Calculated properties

compound & symmetry & case & theory & calculated energy band gap [eV] \\
\hline
CuAu-ordered GaAlN2 & P-4m2 & +3.38% shear strain between [100] and [001] & TASK & 4.06 \\
Zn2SnO4 & I-42m & - & rSCAN & 1.51 \\